Calculated properties

Compound; Symmetry; Functional; Remark; Energy of mixing ΔE_mix (reference states: ZnSe and MgSe, both in space group F-43m) [meV per atom]
ordered Mg0.25Zn0.75Se; P-43m, #215; HSE06 hybrid DFT; doubtful: it includes the strain energy of another functional's geometry; 8.894